Within r2SCAN meta-GGA, a neutral yttrium-on-magnesium antisite defect (YMg) (site 2 of 3) in tetragonal CaMg5Y4 (space group P4/mmm) (40 atoms per supercell) is found to have a mean outward relaxation of the nearest neighbours around the defect of 0.044 Å and a largest displacement of a host atom of 0.125 Å. monoclinic ordered NaCl0.8Br0.2(110) (space group C2/m) (11.4 Å thin film) was studied in DFT (PBEsol), where its surface formation energy equals 0.39 J/m^2.